Simulation summary

Compound, Space group, System, Theory, Result
Cu3Au-type PdCu3, -, pressure: 1.5 GPa, PBEsol, minimum optical phonon frequency ω_min at the Γ point (imaginary modes negative) 154.8 1/cm
MgHf3N, Pm-3m, -, mBEEF, ΔHf -0.68 eV per atom